Simulation summary

DD-RSH-CAM run on InAlN2 [R3m], +0.8% biaxial strain in the (10-10) plane finished: calculated Eg = 1.97 eV [measured: Al0.5In0.5N (alloy, wurtzite, P63mc): optical gap = 2.56 eV (film, sputtered on sapphire, degenerate n-type 10^20-10^21 cm-3, Burstein-Moss shifted)]
r²SCAN run on hexagonal CdTe finished: softest optical mode frequency at q = 0 (negative if unstable) = 28.32 cm⁻¹